Mg/Mo co-substituted Pca2₁ HfO2 (Mg on 3.12% of cation sites, Mo on 3.12% of cation sites), stress-free, one quasi-random Hf30MgMoO64 cell, uniform polarization reversal with the polar and spacer layers swapping roles
functional: r2SCAN
remark: not checked against measurements
E_reversed − E_initial (dopants fixed in place): -1.4 meV per formula unit
½ΔP on switching, c-axis component: 50.8 μC cm⁻²

polar o-Hf0.75Zr0.25O2 with 3.12% of the cations replaced by Ca and 1.56% of the O sites left vacant as compensation, stress-free, one quasi-random Hf23Zr8CaO63 cell, uniform polarization reversal with the polar and spacer layers swapping roles
functional: LDA
remark: not checked against measurements
E_reversed − E_initial (dopants fixed in place): 20.8 meV per formula unit
½ΔP on switching, c-axis component: 52.3 μC cm⁻²

polar o-HfO2 with 12.5% of the cations replaced by Al and 3.12% of the O sites left vacant as compensation, (001) film at -2% biaxial strain, one quasi-random Hf28Al4O62 cell, uniform polarization reversal through the tetragonal structure
functional: r2SCAN
remark: not checked against measurements; a more distorted form of the stress-free polar phase is lower
E_reversed − E_initial (dopants fixed in place): 16.9 meV per formula unit
½ΔP on switching, c-axis component: 39.3 μC cm⁻²

polar orthorhombic (Pca21) ZrO2 with uncompensated vacancies on 3.12% of the O sites, (001) film at 0% biaxial strain, Zr32O62 cell, uniform polarization reversal with the polar and spacer layers swapping roles
functional: PBEsol
remark: not checked against measurements
E_reversed − E_initial (dopants fixed in place): 12.9 meV per formula unit
½ΔP on switching, c-axis component: 55.9 μC cm⁻²

polar orthorhombic (Pca21) ZrO2 with Ca on 6.25% of the cation sites and Mo on 6.25% of the cation sites, stress-free, one quasi-random Zr28Ca2Mo2O64 cell, uniform polarization reversal through the tetragonal structure
functional: r²SCAN+rVV10
remark: not checked against measurements
E_reversed − E_initial (dopants fixed in place): -8.0 meV per formula unit
½ΔP on switching, c-axis component: 52.2 μC cm⁻²

polar orthorhombic (Pca21) HfO2 with La on 3.12% of the cation sites and P on 3.12% of the cation sites, stress-free, one quasi-random Hf30LaPO64 cell, uniform polarization reversal with the polar and spacer layers swapping roles
functional: LDA
remark: not checked against measurements
E_reversed − E_initial (dopants fixed in place): 6.9 meV per formula unit
½ΔP on switching, c-axis component: 49.3 μC cm⁻²

polar orthorhombic (Pca21) HfO2 with Be on 3.12% of the cation sites and compensating vacancies on 1.56% of the O sites, (001) film at +2% biaxial strain, one quasi-random Hf31BeO63 cell, uniform polarization reversal through the tetragonal structure
functional: r2SCAN
remark: not checked against measurements; the tetragonal structure is no minimum here, so the path may pass by others
E_reversed − E_initial (dopants fixed in place): 0.4 meV per formula unit
½ΔP on switching, c-axis component: 39.1 μC cm⁻²

polar orthorhombic (Pca21) Hf0.5Zr0.5O2 with N on 1.56% of the anion sites and F on 1.56% of the anion sites, stress-free, one quasi-random Hf16Zr16O62NF cell, uniform polarization reversal with the polar and spacer layers swapping roles
functional: LDA
remark: not checked against measurements
E_reversed − E_initial (dopants fixed in place): 26.8 meV per formula unit
½ΔP on switching, c-axis component: 55.7 μC cm⁻²

polar orthorhombic (Pca21) HfO2 with La on 3.12% of the cation sites and V on 3.12% of the cation sites, stress-free, one quasi-random Hf30LaVO64 cell, uniform polarization reversal with the polar and spacer layers swapping roles
functional: LDA
remark: not checked against measurements
E_reversed − E_initial (dopants fixed in place): -1.8 meV per formula unit
½ΔP on switching, c-axis component: 53.3 μC cm⁻²

La/V co-substituted Pca2₁ HfO2 (La on 9.38% of cation sites, V on 9.38% of cation sites), stress-free, one quasi-random Hf26La3V3O64 cell, uniform polarization reversal through the tetragonal structure
functional: r²SCAN+rVV10
remark: not checked against measurements; the polar phase is strongly distorted
E_reversed − E_initial (dopants fixed in place): 21.5 meV per formula unit
½ΔP on switching, c-axis component: 34.3 μC cm⁻²

Y/Nb co-substituted Pca2₁ ZrO2 (Y on 6.25% of cation sites, Nb on 6.25% of cation sites), (001) film at +2% biaxial strain, one quasi-random Zr28Y2Nb2O64 cell, uniform polarization reversal through the tetragonal structure
functional: r²SCAN+rVV10
remark: not checked against measurements; the tetragonal structure is no minimum here, so the path may pass by others
E_reversed − E_initial (dopants fixed in place): -3.1 meV per formula unit
½ΔP on switching, c-axis component: 44.1 μC cm⁻²

Sc/W co-substituted Pca2₁ HfO2 (Sc on 12.5% of cation sites, W on 6.25% of cation sites), stress-free, one quasi-random Hf26Sc4W2O64 cell, uniform polarization reversal with the polar and spacer layers swapping roles
functional: LDA
remark: not checked against measurements
E_reversed − E_initial (dopants fixed in place): -1.5 meV per formula unit
½ΔP on switching, c-axis component: 55.2 μC cm⁻²